First-principles data

When the initial uptake of HfI4 after the inhibitor bis(dimethylamino)dimethylsilane (100 Pa; a layer with a one-molecule gap in each cell wherever it stays) on clean Cu(111) vs. amorphous SiO2 with 4.1 OH/nm² (precursor partial pressure 10 Pa) is calculated with transition-state theory on optB88-vdW//r²SCAN+rVV10 (no better than guessing on published processes) (remark: r2SCAN+rVV10 missed its lab check on sticking probabilities; first steps on ideal surfaces, not a film's selectivity; one patch of a glass that a learned potential made; the reference surface relaxed to a lower form; the slab has a lower form; this approach missed its lab check on selectivity; uptake on Cu(111) may be too high; uptake on SiO2 may be too high), the log10 of the Cu(111)/SiO2 uptake rate ratio at 150 °C is 0.5, the log10 of the Cu(111)/SiO2 uptake rate ratio at 250 °C is 1.4 and the log10 of the Cu(111)/SiO2 uptake rate ratio at 350 °C is 1.2.